formula	system	functional	remark	result
single Fe atom on freestanding pristine monolayer MoTe$_2$ in the 1H phase	at the top of the penetration barrier	r2SCAN+rVV10	-	out-of-plane distance from the centre plane of the sheet 3.49 Å; Bader effective charge of Fe, positive for electron loss 0.50 e; Hirshfeld-partitioned spin magnetization on Fe 2.95 μB; N↑ − N↓ 2 μB; nearest-neighbor Fe–Te distance 2.53 Å; deformation energy, E$_{def}$, of the 2D sheet 0.36 eV
one Cr atom on ideal, vacancy-free freestanding monolayer graphene	at the top of the penetration barrier	r2SCAN+rVV10	-	out-of-plane distance from the centre plane of the sheet 0.33 Å; Bader effective charge of Cr, positive for electron loss 1.33 e; Hirshfeld-partitioned spin magnetization on Cr 2.46 μB; N↑ − N↓ 2 μB; nearest-neighbor Cr–C distance 1.87 Å; deformation energy, E$_{def}$, of the 2D sheet 13.15 eV
one Cu atom on substrate-free graphene with a hexagonal six-atom vacancy whose 6 undercoordinated edge atoms are exchanged for O	at the top of the penetration barrier	r2SCAN+rVV10	-	out-of-plane distance from the centre plane of the sheet 0.00 Å; Bader effective charge of Cu, positive for electron loss 0.34 e; nearest-neighbor Cu–O distance 2.23 Å; deformation energy, E$_{def}$, of the 2D sheet 0.03 eV
one Ru atom on free-standing graphene with a divacancy whose 4 rim atoms each carry one H	at its deepest site	r2SCAN+rVV10	a lower state that displaces an atom of the sheet isn't counted	out-of-plane distance from the centre plane of the sheet 0.53 Å; Bader effective charge of Ru, positive for electron loss 0.57 e; Hirshfeld-partitioned spin magnetization on Ru 0.00 μB; N↑ − N↓ 0 μB; nearest-neighbor Ru–H distance 1.73 Å; nearest-neighbor Ru–C distance 2.06 Å
single Nb atom on freestanding pristine monolayer WSe$_2$ in the 1H phase	at the top of the penetration barrier	r2SCAN+rVV10	-	out-of-plane distance from the centre plane of the sheet 2.46 Å; Bader effective charge of Nb, positive for electron loss 0.99 e; Hirshfeld-partitioned spin magnetization on Nb 0.89 μB; N↑ − N↓ 1 μB; nearest-neighbor Nb–Se distance 2.40 Å; nearest-neighbor Nb–W distance 2.58 Å
one Fe atom on a free-standing trigonal-prismatic (1H) WS$_2$ monolayer lacking one S atom in the upper face and the S atom directly beneath it	at the top of the penetration barrier	r2SCAN+rVV10	-	out-of-plane distance from the centre plane of the sheet 0.00 Å; Bader effective charge of Fe, positive for electron loss -0.31 e; Hirshfeld-partitioned spin magnetization on Fe 1.69 μB; N↑ − N↓ 2 μB; nearest-neighbor Fe–W distance 2.13 Å; deformation energy, E$_{def}$, of the 2D sheet 3.88 eV
single Au atom on suspended 1H-MoS$_2$ monolayer with a 21.8° 5-7 tilt grain boundary having S-S bonds	at the top of the penetration barrier	r2SCAN+rVV10	-	out-of-plane distance from the centre plane of the sheet 2.25 Å; Bader effective charge of Au, positive for electron loss 0.30 e; nearest-neighbor Au–S distance 2.37 Å; nearest-neighbor Au–Mo distance 2.94 Å; deformation energy, E$_{def}$, of the 2D sheet 0.72 eV
single Al atom on freestanding pristine monolayer MoTe$_2$ in the 1H phase	at its adsorption site	r2SCAN+rVV10	this method missed its lab check	out-of-plane distance from the centre plane of the sheet 3.65 Å